Simulation summary

Within r²SCAN + SOC, hole carriers in Cu$_{2}$BeGeTe$_{4}$ in I$\bar{4}$, tetragonal (remark: The undoped crystal's own electrons and holes change the coefficient by 10 μV/K or more up to 10¹⁹ per cm³ at 300 K, up to 10²⁰ at 600 K and up to 10²⁰ at 900 K, and the second set's often at heavier doping and lower temperature too. Those values, of which some even have their sign reversed, hang on the gap, and on giving electrons and holes the same relaxation time. r2SCAN usually makes a gap too narrow. HSE06 gives these bands a gap of 0.52 eV) is found to have an absolute Seebeck coefficient S(T = 900 K) at doping level N = 1e+18 cm⁻³ of -8 μV/K, an absolute Seebeck coefficient S(T = 900 K) at doping level N = 1e+19 cm⁻³ of 12 μV/K, an absolute Seebeck coefficient S(T = 900 K) at doping level N = 1e+20 cm⁻³ of 138 μV/K and an absolute Seebeck coefficient S(T = 900 K) at doping level N = 1e+21 cm⁻³ of 94 μV/K.